Computed values

compound & symmetry & functional & remark & most imaginary phonon frequency [cm-1] & highest phonon frequency [cm-1] \\
\hline
CrP3O9 & C2/c & r²SCAN+U & has imaginary modes & -82 & 1338 \\